DFT results

| Crystal | Symmetry | Functional | Result |
|---|---|---|---|
| Zr₂HfN | P6₃/mmc | PET-OMAD-S (machine-learned potential) | elastic constant C44 40.10 GPa; Poisson's ratio (Voigt–Reuss–Hill average) 0.298; longitudinal acoustic velocity (polycrystalline average) 4.710 km/s; polycrystalline transverse sound velocity 2.526 km/s; Θ_D (elastic) 324.1 K |
| Zr₄GeC₂As | P6̄m2 | PBEsol | elastic constant C44 124.5 GPa; Poisson's ratio (Voigt–Reuss–Hill average) 0.247; longitudinal acoustic velocity (polycrystalline average) 6.505 km/s; polycrystalline transverse sound velocity 3.769 km/s; Θ_D (elastic) 493.4 K |
| CaNbP₂ | R3̄m | PET-OMAD-S (machine-learned potential) | elastic constant C44 83.26 GPa; Poisson's ratio (Voigt–Reuss–Hill average) 0.250; longitudinal acoustic velocity (polycrystalline average) 6.420 km/s; polycrystalline transverse sound velocity 3.708 km/s; Θ_D (elastic) 460.8 K |
| Ga₂AlPSb₂ | I4̄m2 | PET-MAD-S 1.6 (machine-learned potential) | elastic constant C44 43.71 GPa; Poisson's ratio (Voigt–Reuss–Hill average) 0.251; Vickers hardness H_V from an empirical formula 5.093 GPa; longitudinal acoustic velocity (polycrystalline average) 4.652 km/s; polycrystalline transverse sound velocity 2.680 km/s; Θ_D (elastic) 299.1 K |
| AuInGe₂O₆ | R3 | SevenNet-0 (machine-learned potential) | elastic constant C44 33.38 GPa; Poisson's ratio (Voigt–Reuss–Hill average) 0.310; longitudinal acoustic velocity (polycrystalline average) 4.588 km/s; polycrystalline transverse sound velocity 2.406 km/s; Θ_D (elastic) 356.4 K |
| CdMn2ZrO6 | R3 | PBEsol | elastic constant C44 49.47 GPa; maximum site-projected spin moment 3.776 Bohr magnetons; Poisson's ratio (Voigt–Reuss–Hill average) 0.344; longitudinal acoustic velocity (polycrystalline average) 6.206 km/s; polycrystalline transverse sound velocity 3.026 km/s; Θ_D (elastic) 453.0 K |
| Ag₂CdGeSe₄ | I4̄ | PBEsol | elastic constant C44 19.77 GPa; Poisson's ratio (Voigt–Reuss–Hill average) 0.379; longitudinal acoustic velocity (polycrystalline average) 3.614 km/s; polycrystalline transverse sound velocity 1.593 km/s; Θ_D (elastic) 181.4 K |
| MnFe2Ru | I4/mmm | MACE-MPA-0 (machine-learned potential) | elastic constant C44 130.1 GPa; Poisson's ratio (Voigt–Reuss–Hill average) 0.220; longitudinal acoustic velocity (polycrystalline average) 5.473 km/s; polycrystalline transverse sound velocity 3.280 km/s; Θ_D (elastic) 473.8 K |
| Ga₂AlPN₂ | P3m1 | PET-OMat-S (machine-learned potential) | elastic constant C44 61.31 GPa; Poisson's ratio (Voigt–Reuss–Hill average) 0.258; Vickers hardness H_V from an empirical formula 10.08 GPa; longitudinal acoustic velocity (polycrystalline average) 6.847 km/s; polycrystalline transverse sound velocity 3.913 km/s; Θ_D (elastic) 533.2 K |
| ordered Ga₁.₅Al₀.₅NP | P3m1 | PET-OMat-S (machine-learned potential) | elastic constant C44 48.46 GPa; Poisson's ratio (Voigt–Reuss–Hill average) 0.265; Vickers hardness H_V from an empirical formula 8.870 GPa; longitudinal acoustic velocity (polycrystalline average) 6.543 km/s; polycrystalline transverse sound velocity 3.700 km/s; Θ_D (elastic) 488.5 K |
| GaAl₂As₂Sb | P3m1 | PET-MAD-S 1.6 (machine-learned potential) | elastic constant C44 32.13 GPa; Poisson's ratio (Voigt–Reuss–Hill average) 0.255; Vickers hardness H_V from an empirical formula 5.291 GPa; longitudinal acoustic velocity (polycrystalline average) 4.934 km/s; polycrystalline transverse sound velocity 2.830 km/s; Θ_D (elastic) 320.1 K |
| CuRhPt₄Al₆ | I4/mmm | PET-OMat-S (machine-learned potential) | elastic constant C44 75.29 GPa; Poisson's ratio (Voigt–Reuss–Hill average) 0.385; longitudinal acoustic velocity (polycrystalline average) 4.137 km/s; polycrystalline transverse sound velocity 1.789 km/s; Θ_D (elastic) 246.8 K |
| ordered Cd₀.₈Hg₀.₂S₀.₂Te₀.₈ | R3m | PET-MAD-S 1.6+D3(BJ) (machine-learned potential) | elastic constant C44 9.51 GPa; Poisson's ratio (Voigt–Reuss–Hill average) 0.374; longitudinal acoustic velocity (polycrystalline average) 3.110 km/s; polycrystalline transverse sound velocity 1.395 km/s; Θ_D (elastic) 146.7 K |
| ordered Cd₀.₆Zn₀.₄Se₀.₄Te₀.₆ | R3m | PET-OMat-S (machine-learned potential) | elastic constant C44 14.25 GPa; Poisson's ratio (Voigt–Reuss–Hill average) 0.322; longitudinal acoustic velocity (polycrystalline average) 3.402 km/s; polycrystalline transverse sound velocity 1.745 km/s; Θ_D (elastic) 185.3 K |
| TiW₂Mo₂C₅ | P3m1 | MACE-MPA-0 (machine-learned potential) | elastic constant C44 97.03 GPa; Poisson's ratio (Voigt–Reuss–Hill average) 0.329; longitudinal acoustic velocity (polycrystalline average) 7.282 km/s; polycrystalline transverse sound velocity 3.675 km/s; Θ_D (elastic) 562.7 K |
| Pb₆CdSTe₆ | R3m | MACE-MPA-0 (machine-learned potential) | elastic constant C44 21.55 GPa; Poisson's ratio (Voigt–Reuss–Hill average) 0.315; longitudinal acoustic velocity (polycrystalline average) 2.860 km/s; polycrystalline transverse sound velocity 1.486 km/s; Θ_D (elastic) 154.1 K |